Calculated properties

crystal, symmetry, method, cell volume per atom [A^3/atom]
Y₂AgGe₂, C2/m, DFT-r2SCAN, 21.6